rhombohedral CaPdZnGe [R3m] by LDA => electronic DOS in a window of about ±0.2 eV centered on the Fermi energy 0.409 states/eV per atom, mean Fermi velocity ⟨vF⟩ 5.888 10⁵ m/s
InBi [P4/nmm] by rev-vdW-DF2 => electronic DOS in a window of about ±0.2 eV centered on the Fermi energy 0.273 states/eV per atom, mean Fermi velocity ⟨vF⟩ 6.378 10⁵ m/s
tetragonal RhIr4Al5 [P4/mmm] by PBEsol => electronic DOS in a window of about ±0.2 eV centered on the Fermi energy 0.219 states/eV per atom, GH 118.9 GPa, aggregate Young's modulus Y (VRH) 306.1 GPa, elastic modulus C11 375.5 GPa, elastic modulus C12 165.9 GPa, elastic modulus C13 178.0 GPa
Ta2WRu3 [Amm2] by vdW-DF3-opt2 => electronic DOS in a window of about ±0.2 eV centered on the Fermi energy 0.763 states/eV per atom
tetragonal NbVW2 [P4/mmm] by HSE12 => electronic DOS in a window of about ±0.2 eV centered on the Fermi energy 0.606 states/eV per atom, mean Fermi velocity ⟨vF⟩ 7.153 10⁵ m/s
tetragonal Ba2MoCuN [P4/mmm] by PBEsol+SOC => electronic DOS in a window of about ±0.2 eV centered on the Fermi energy 0.711 states/eV per atom, largest local spin magnetic moment μ_spin 1.270 Bohr magnetons, highest atom-resolved orbital moment mL in absolute value 0.064 Bohr magnetons
cubic MgRuIrAl [F-43m] by LDA => electronic DOS in a window of about ±0.2 eV centered on the Fermi energy 0.815 states/eV per atom, mean Fermi velocity ⟨vF⟩ 5.318 10⁵ m/s
TaNb5N3 [Cm] by optB88-vdW => electronic DOS in a window of about ±0.2 eV centered on the Fermi energy 0.392 states/eV per atom
CaMgAu2 [P4/mmm], +1.2% shear strain between [100] and [001] by r²SCAN => electronic DOS in a window of about ±0.2 eV centered on the Fermi energy 0.384 states/eV per atom, mean Fermi velocity ⟨vF⟩ 8.644 10⁵ m/s, total energy per atom referenced to zero strain 0.240 meV per atom, shearing stress 0.316 GPa
tetragonal NbAg2Au [I4/mmm] by r²SCAN => electronic DOS in a window of about ±0.2 eV centered on the Fermi energy 0.557 states/eV per atom, mean Fermi velocity ⟨vF⟩ 3.687 10⁵ m/s, GH 42.52 GPa, aggregate Young's modulus Y (VRH) 116.9 GPa, elastic modulus C11 205.6 GPa, elastic modulus C12 119.0 GPa
rhombohedral Hf2Cr3Pt [R-3m] by MS2 => electronic DOS in a window of about ±0.2 eV centered on the Fermi energy 1.178 states/eV per atom
orthorhombic CuGeTe [Pmn21] by r²SCAN => electronic DOS in a window of about ±0.2 eV centered on the Fermi energy 0.447 states/eV per atom, polarization-averaged intraband plasma energy 4.754 eV, ⟨ρλ⟩ (orientational average) 14.40 10⁻¹⁶ Ω m²
Ni3ZnSi2 [P6/mmm] by PBEsol => electronic DOS in a window of about ±0.2 eV centered on the Fermi energy 0.451 states/eV per atom, GH 89.82 GPa, aggregate Young's modulus Y (VRH) 229.5 GPa, elastic modulus C11 279.4 GPa, elastic modulus C12 118.4 GPa, elastic modulus C13 101.0 GPa
rhombohedral YFO [R-3c] by PBEsol => electronic DOS in a window of about ±0.2 eV centered on the Fermi energy 0.691 states/eV per atom, spin polarization around the Fermi energy -61.66 %, largest local spin magnetic moment μ_spin 2.147 Bohr magnetons
Y2CuZnAs2O2 [P-4m2] by PBEsol => electronic DOS in a window of about ±0.2 eV centered on the Fermi energy 0.192 states/eV per atom
monoclinic HgSbP [Cm], +1.6% strain applied along the [010] axis by HSE06+D3(BJ) => electronic DOS in a window of about ±0.2 eV centered on the Fermi energy 0.074 states/eV per atom
tetragonal NbZr4Zn3 [P4/mmm] by HSE06 => electronic DOS in a window of about ±0.2 eV centered on the Fermi energy 0.606 states/eV per atom
trigonal PbSi2CGe2 [P3m1], +3% biaxial (11-20) strain at constant perpendicular cell length by WC => electronic DOS in a window of about ±0.2 eV centered on the Fermi energy 0.089 states/eV per atom, total energy per atom referenced to zero strain 20.51 meV per atom, average in-plane normal stress (+ tensile, − compressive) 4.850 GPa
CsCl-type CoSi [Pm-3m] by r2SCAN+rVV10 => electronic DOS in a window of about ±0.2 eV centered on the Fermi energy 0.512 states/eV per atom, mean Fermi velocity ⟨vF⟩ 2.583 10⁵ m/s, spin polarization around the Fermi energy -66.61 %, largest local spin magnetic moment μ_spin 0.951 Bohr magnetons
tetragonal NiNbAl2 [P4/mmm] by HSE06 => electronic DOS in a window of about ±0.2 eV centered on the Fermi energy 0.437 states/eV per atom, mean Fermi velocity ⟨vF⟩ 4.970 10⁵ m/s
fluorite-type AuIn2, +1.5% strain applied along the [110] axis by r²SCAN => electronic DOS in a window of about ±0.2 eV centered on the Fermi energy 0.332 states/eV per atom, mean Fermi velocity ⟨vF⟩ 12.08 10⁵ m/s, total energy per atom referenced to zero strain 0.073 meV per atom, applied uniaxial stress (σ > 0 for tension) 0.487 GPa
tetragonal Ta2AuMg [P4/mmm], constrained to the Ta2AuAl lattice by HSEsol => electronic DOS in a window of about ±0.2 eV centered on the Fermi energy 0.448 states/eV per atom, mean Fermi velocity ⟨vF⟩ 6.688 10⁵ m/s
monoclinic CuV2Te4 [C2/m] by r2SCAN+rVV10 => electronic DOS in a window of about ±0.2 eV centered on the Fermi energy 0.411 states/eV per atom, spin polarization around the Fermi energy 25.46 %, largest local spin magnetic moment μ_spin 2.089 Bohr magnetons
Ta2PtPd [Amm2], on the lattice of Zr2PtPd by vdW-DF2 => electronic DOS in a window of about ±0.2 eV centered on the Fermi energy 1.542 states/eV per atom, mean Fermi velocity ⟨vF⟩ 2.035 10⁵ m/s